DFT results

Compound  Space group  System  Functional  Remark  Result
β-Si3N4  P63/m  -1% biaxial strain in the (0001) plane  DFT-PBEsol  -  harmonic mean of the directional hole effective masses 0.970 m_0; energy difference ΔE with respect to the unstrained lattice 3.757 meV/atom; average in-plane normal stress (+ tensile, − compressive) -5.620 GPa
ordered Na0.5Li0.5TaO3  R32  uniaxial strain ε = +1.5% along [1-100]  DFT-PBE  doubtful  harmonic mean of the directional hole effective masses 2.500 m_0
La4O3S3  P2/m  at p = 4.5 GPa  DFT-PBEsol  doubtful  harmonic mean of the directional hole effective masses 0.656 m_0
GeSb2Se2Te2  -  nanosheet, -1% in-plane uniaxial strain perpendicular to the shortest lattice vector  DFT-r2SCAN  -  harmonic mean of the directional hole effective masses 0.469 m_0
Sr2ZrTiO6  I4/m  +3% biaxial strain in the (110) plane, other dimensions held  DFT-PBE  doubtful  harmonic mean of the directional hole effective masses 1.954 m_0; energy difference ΔE with respect to the unstrained lattice 26.32 meV/atom
Ba2YPaO6  Fm-3m  at 2.5 GPa  DFT-PBEsol  doubtful: the result may have an error that comes from the set-up or the analysis  harmonic mean of the directional hole effective masses 0.955 m_0
ordered PbZr0.5Ti0.5O3  Imm2  applied [010]–[001] shear of +4.5%  DFT-PBE  -  harmonic mean of the directional hole effective masses 0.621 m_0; energy difference ΔE with respect to the unstrained lattice 3.687 meV/atom; shear stress τ 2.265 GPa
ordered BaZr0.5Ti0.5O3  P4/mmm  +4.5% strain along [001], no Poisson relaxation  DFT (LDA)  doubtful  harmonic mean of the directional hole effective masses 1.435 m_0
thortveitite-type Mg2As2O7  C2/m  uniaxial strain ε = -1% along [100]  DFT-r2SCAN  -  harmonic mean of the directional hole effective masses 1.430 m_0; energy difference ΔE with respect to the unstrained lattice 0.527 meV/atom; stress along the uniaxial loading direction (positive for tension) -1.202 GPa
ordered Mg0.75Hg0.25S0.25Te0.75  P3m1  -  DFT-PBEsol  -  harmonic mean of the directional hole effective masses 0.205 m_0
Sc2InGaO6  P-6m2  -  DFT-PBEsol  -  harmonic mean of the directional hole effective masses 1.191 m_0
GeF2  Pnma  -0.75% biaxial strain in the (001) plane  revPBE+D3(BJ)  doubtful  harmonic mean of the directional hole effective masses 6.121 m_0
CdHg2Te3  C2  -  PBE+D3(BJ)  -  harmonic mean of the directional hole effective masses 0.524 m_0
TiSiO4  P2  at p = 5 GPa  r2SCAN+rVV10  doubtful  harmonic mean of the directional hole effective masses 3.001 m_0
Zn4SnSiO8  F-43m  -  DFT-PBE  doubtful  harmonic mean of the directional hole effective masses 2.391 m_0
cubic perovskite KNbO3  -  -2.4% strain along [111], no Poisson relaxation  DFT-PBE  doubtful  harmonic mean of the directional hole effective masses 1.485 m_0